Simulation summary

| formula | space group | case | method | remark | result | expt. |
|---|---|---|---|---|---|---|
| WSTe | R3m | - | PBE+D3(BJ) | - | reciprocal of the direction-averaged inverse hole effective mass 0.787 m_0 | - |
| elemental silicon clathrate VIII | - | - | SCC-DFTB (tight binding) | - | reciprocal of the direction-averaged inverse hole effective mass 1.414 m_0 | Si (phase not stated): hole mass 0.16 m_e (lowest hole mass) |
| La4Se3S2O2 | Amm2 | - | PW91 | - | reciprocal of the direction-averaged inverse hole effective mass 1.281 m_0 | - |
| Sc4GaAl3N8 | Pm | [100] axis strained uniaxially by +1% | DFT (PBEsol) | - | reciprocal of the direction-averaged inverse hole effective mass 0.327 m_0; strain energy per atom 1.183 meV/atom; axial stress under uniaxial loading (tensile positive) 3.917 GPa | - |
| ordered Si1.5Ge1.5N4 | R3 | [0001] axis strained uniaxially by +3% | DFT (PBEsol) | doubtful | reciprocal of the direction-averaged inverse hole effective mass 1.286 m_0 | - |
| SnGeS3Se | P1 | (001) biaxial strain, ε = -1.5% | DFT (r2SCAN) | doubtful | reciprocal of the direction-averaged inverse hole effective mass 0.970 m_0 | - |
| SnSi7C8 | Cm | -4.5% uniaxial strain along [001] | DFT-LDA | - | reciprocal of the direction-averaged inverse hole effective mass 0.979 m_0 | - |
| ordered Ge0.5Si0.5O2 | Ima2 | at p = 3 GPa | DFT (PBEsol) | doubtful | reciprocal of the direction-averaged inverse hole effective mass 2.041 m_0 | - |